Calculated properties

Crystal, Symmetry, Method, Mixing energy relative to NiSi₂ and PtSi₂ in the Fm-3m structure [meV per atom]
NiPtSi4, P4/mmm, RPA@r²SCAN, 26.44